First-principles data

| compound | case | method | remark | ¹¹⁵In NMR quadrupolar coupling parameter C_Q [MHz] |
|---|---|---|---|---|
| non-crystalline InGaZnO4 formed by cooling at 270 kelvin per picosecond | In atom (bonded to 6 O; 3.33 Å from the defect) at an O vacancy holding one H (charge +1; as H on metal; the missing O was bonded to 1 In and 3 Zn; nearest metals Zn at 1.9 Å, Zn at 2.3 Å, In at 2.6 Å, Zn at 2.9 Å and Ga at 3.2 Å) | LAK on r²SCAN geometries | such values missed their lab check, which had only other elements; a learned potential made the glass; includes a lasting rearrangement of the glass | 274 |